Calculations on a two-dimensional (2D) nanosheet of Se1 Te1 Ti1 with DFT-PBE yield a ΔE$_{f}$ of -0.78 eV per atom.
Calculations on hexagonal C2 Hf1 Si1 (P6$_{3}$mc, no. 186) with PET-MAD-S 1.6 (machine-learned potential) yield a ΔE$_{f}$ of -0.20 eV per atom.
With DFT-PBEsol, we obtain for orthorhombic Ge1 O8 Si2 W1 (Pmmm, no. 47) a ΔE$_{f}$ of -2.14 eV per atom.
With PBE+U, we obtain for Na2SnCr3O8 (P63mc) a ΔE$_{f}$ of -2.10 eV per atom.
Calculations on tetragonal Cu1 O2 Zn1 (P4/nmm, no. 129) with DFT-PBE (remark: doubtful: it includes the strain energy of another functional's geometry) yield a ΔE$_{f}$ of -0.71 eV per atom.
With DFT-PBE, we obtain for rhombohedral Ag7 In1 O4 (R-3m, no. 166) (remark: doubtful: it includes the strain energy of another functional's geometry) a ΔE$_{f}$ of -0.14 eV per atom.
With DFT (LDA), we obtain for SnGe5 (P21) a ΔE$_{f}$ of 0.14 eV per atom.
With DFT-PBEsol, we obtain for 2H-SiGe (remark: doubtful: it includes the strain energy of another functional's geometry) a ΔE$_{f}$ of 0.03 eV per atom.
With DFT-PBEsol, we obtain for ScAl3O6 (Cm) (remark: doubtful: it includes the strain energy of another functional's geometry) a ΔE$_{f}$ of -3.17 eV per atom.
Calculations on rhombohedral C2 Nb1 V1 (R-3m, no. 166) with DFT-PBE yield a ΔE$_{f}$ of -0.52 eV per atom.
With PET-OMAD-S (machine-learned potential), we obtain for tetragonal Au6 Mg1 Zn1 (P4/mmm, no. 123) a ΔE$_{f}$ of -0.27 eV per atom.
With DFT-PBE, we obtain for NaGaP2S7 (C2) a ΔE$_{f}$ of -0.44 eV per atom.